{"formula": "Zr6C2N", "sg": "P4_2/mnm, #136", "case": "(100) surface, 10.8 Å thick film", "xc": "HSE06", "remark": "doubtful: it includes the strain energy of another functional's geometry", "surface energy [J/m2]": 2.5}
{"formula": "Y5Ru4Ni", "sg": "P4/mmm, #123", "case": "(110) surface, 9.5 Å thick film", "xc": "PBEsol", "surface energy [J/m2]": 1.7}
{"formula": "CsCo3O6", "sg": "C2/m, #12", "case": "(010) surface, 8.4 Å thick film", "xc": "PBEsol", "surface energy [J/m2]": 1.1}
{"formula": "CaYRhGa", "sg": "Amm2, #38", "case": "(010) surface, 6.0 Å thick film", "xc": "PBEsol", "surface energy [J/m2]": 1.1}
{"formula": "SrNiSi2", "sg": "R3m, #160", "case": "(11-20) surface, 7.8 Å thick film", "xc": "mBEEF", "remark": "doubtful: it includes the strain energy of another functional's geometry", "surface energy [J/m2]": 0.9}
{"formula": "CaMgLa2", "sg": "P4mm, #99", "case": "(110) surface, 7.8 Å thick film", "xc": "r²SCAN", "surface energy [J/m2]": 0.7}
{"formula": "Al2MoO6", "sg": "P4_2/mnm, #136", "case": "(100) surface, 6.7 Å thick film", "xc": "r²SCAN", "surface energy [J/m2]": 1.3}
{"formula": "Pd2AgGa", "sg": "P4/mmm, #123", "case": "(110) surface, 4.1 Å thick film", "xc": "HSE06", "remark": "doubtful: it includes the strain energy of another functional's geometry", "surface energy [J/m2]": 1.1}
{"formula": "K2PdNiH6", "sg": "P-3m1, #164", "case": "(11-20) surface, 8.4 Å thick film", "xc": "GAM", "remark": "doubtful: it includes the strain energy of another functional's geometry", "surface energy [J/m2]": 0.3}
{"formula": "NbW2Mo4", "sg": "Fmmm, #69", "case": "(110) surface, 3.9 Å thick film", "xc": "PBEsol", "surface energy [J/m2]": 3.3}
{"formula": "VCr2", "sg": "Cmcm, #63", "case": "(010) surface, 6.1 Å thick film", "xc": "LDA", "remark": "doubtful: it includes the strain energy of another functional's geometry", "surface energy [J/m2]": 3.7}
{"formula": "AgPSe", "sg": "Pnma, #62", "case": "(100) surface, 12.3 Å thick film", "xc": "r2SCAN+SOC", "surface energy [J/m2]": 0.2}
{"formula": "dilithium peroxide", "sg": "Pnma, #62", "case": "(110) surface, 7.9 Å thick film", "xc": "r²SCAN", "surface energy [J/m2]": 1.0}
{"formula": "Ca2LaSbO6", "sg": "P2_1/c, #14", "case": "(001) surface, 4.1 Å thick film", "xc": "r2SCAN+D4", "surface energy [J/m2]": 1.6}
{"formula": "ordered InP0.5As0.5", "sg": "Pca2_1, #29", "case": "(110) surface, 10.3 Å thick film", "xc": "r2SCAN+rVV10", "surface energy [J/m2]": 0.9}
{"formula": "Mn6Co5Ni", "sg": "Immm, #71", "case": "(001) surface, 18.0 Å thick film", "xc": "HISS", "remark": "doubtful: it includes the strain energy of another functional's geometry", "surface energy [J/m2]": 0.2}
{"formula": "KAlTi2O6", "sg": "C2/c, #15", "case": "(010) surface, 11.4 Å thick film", "xc": "HSE06", "surface energy [J/m2]": 1.3}
{"formula": "Fe4CoPdNi2", "sg": "I4mm, #107", "case": "(100) surface, 9.0 Å thick film", "xc": "r²SCAN", "surface energy [J/m2]": 2.3}
{"formula": "KVCl6", "sg": "F-43m", "case": "(110) surface, 10.2 Å film", "xc": "r²SCAN", "surface energy [J/m2]": 0.1}
{"formula": "YFe4Si2", "sg": "P4_2/mnm, #136", "case": "(100) surface, 3.5 Å thick film", "xc": "HSE06", "remark": "doubtful: it includes the strain energy of another functional's geometry", "surface energy [J/m2]": 1.9}
{"formula": "Ca5Pb3", "sg": "P63/mcm", "case": "(10-11) surface, 13.0 Å film", "xc": "PBEsol", "surface energy [J/m2]": 0.6}
{"formula": "HfRhSi", "sg": "Pnma, #62", "case": "(100) surface, 12.9 Å thick film", "xc": "HSE06", "remark": "doubtful: it includes the strain energy of another functional's geometry", "surface energy [J/m2]": 2.7}
{"formula": "RbErO2", "sg": "R-3m, #166", "case": "(11-20) surface, 3.4 Å thick film", "xc": "r²SCAN", "remark": "doubtful: the cell isn't fully relaxed", "surface energy [J/m2]": 0.8}
{"formula": "CuGe2As3", "sg": "Imm2, #44", "case": "(100) surface, 5.9 Å thick film", "xc": "PBEsol", "surface energy [J/m2]": 0.7}